At the LAK on r²SCAN geometries level, a Zn atom (bonded to 4 O at 1.91 to 2.02 Å) in amorphous gallium zinc oxide with an atomic Ga:Zn ratio of 1:5 (defect-free, quenched sample 5) (remark: such values missed their lab check; a learned potential made the glass; the sign means little, as η is near 1) shows a ⁶⁷Zn NQCC (C_Q) of -22.2 MHz.

At the LAK on r²SCAN geometries level, a Zn atom (bonded to 4 O; 3.27 Å from the defect) at an O vacancy holding two H (charge 0; as two H on metals; the missing O was bonded to 1 In, 1 Ga and 1 Zn; nearest metals Ga at 1.7 Å, Zn at 2.1 Å, In at 2.2 Å, Zn at 3.4 Å and Ga at 3.5 Å) in amorphous In-Ga-Zn oxide (In:Ga:Zn = 2:1:2) (remark: such values missed their lab check; a learned potential made the glass) shows a ⁶⁷Zn NQCC (C_Q) of -20.4 MHz.

According to LAK on r²SCAN geometries, a Zn atom (bonded to 4 O; 3.72 Å from the defect) at an O vacancy holding one H (charge -1; as H on metal; the missing O was bonded to 2 Ga and 2 Zn; nearest metals Zn at 1.3 Å, Ga at 1.9 Å, Ga at 2.4 Å, Zn at 2.5 Å and Zn at 2.9 Å) in amorphous In-Ga-Zn oxide (In:Ga:Zn = 1:1:4) (remark: such values missed their lab check; a learned potential made the glass; metals trap two of the electrons, and in HSE06 such forms are almost never as stable as charge +1) has a ⁶⁷Zn NQCC (C_Q) of 23.2 MHz.

At the HSE06 on r²SCAN geometries level, a Zn atom (bonded to 4 O; 2.74 Å from the defect) at interstitial H (charge -1; as H on metal; nearest metals Ga at 1.6 Å, Zn at 2.7 Å, Ga at 3.1 Å, Ga at 3.2 Å and Zn at 3.3 Å) in amorphous InGaZnO_x (In/Ga/Zn molar ratio 1/4/1) (remark: such values missed their lab check; a learned potential made the glass; usually not the lowest form at this charge) shows a ⁶⁷Zn NQCC (C_Q) of 21.8 MHz.